DFT results

DFT (r2SCAN) gives the 30° Shockley partial dislocation in zinc telluride in F-43m (Burgers vector 1/6⟨112⟩, line along ⟨110⟩, glide plane (111), core structure: glide set, unreconstructed, dipole array with cores 20 Å apart) (remark: not checked against measurements) a smallest bond angle in the tellurium-core dislocation structure of 85 deg, a largest bond angle in the Te core of 134 deg, a lower bound of the signed atomic volume change (Voronoi, vs. bulk) at the tellurium core of -2.5 % and a max. ΔV/V_bulk of the atomic Voronoi cells at the Te core of 10.7 %. DFT (r2SCAN) predicts that the perfect screw dislocation in BAs in F-43m (Burgers vector 1/2⟨110⟩, line along ⟨110⟩, lowest core structure found, dipole array with cores 17 Å apart) (remark: not checked against measurements) has a min. core bond angle of 85 deg, a max. bond angle in the core region of 130 deg, a minimum Voronoi atomic volume deviation from the bulk value in the core region of -10.0 % and an upper limit of the per-atom Voronoi volume change with respect to the perfect crystal, core region of 14.1 %.